When FKRb2Te (space group P4/mmm) is calculated with HSE06 (remark: doubtful: it includes the strain energy of another functional's geometry), the formation energy referenced to the Pm-3m phases of Rb3TeF and K3TeF is 7.842 meV/atom.